At the r2SCAN+rVV10 level, tricalcium aluminate (Ca3Al2O6) (I4/mmm) shows a net magnetic moment of 0.00 μB/atom.